Simulation summary

Task: estimate the GGA-PBEsol result for a neutral Cr vacancy (VCr) in YMnCrSi2 (I-4m2, No. 119) (25 atoms per supercell, pure elements as reference).
Answer: energy of formation 1.06 eV